{"formula": "InGaZnO4 (amorphous, quench rate = 3 K/ps)", "case": "Zn atom (with a share of the trapped electrons; neighbours O at 2.01, 2.07 and 2.07 Å; nearest metal Ga at 2.40 Å; 1.41 Å from the defect) at an O vacancy holding one H (charge -1; as H on metal; the missing O was bonded to 2 In and 1 Zn; nearest metals Zn at 1.4 Å, Ga at 1.5 Å, In at 2.4 Å, Zn at 2.9 Å and Zn at 3.5 Å)", "xc": "HSE06 on r2SCAN geometries", "remark": "such values missed their lab check; a learned potential made the glass; metals trap two of the electrons, and in HSE06 such forms are almost never as stable as charge +1", "quadrupole coupling C_Q of ⁶⁷Zn [MHz]": -26.3, "field-gradient asymmetry η": 0.48}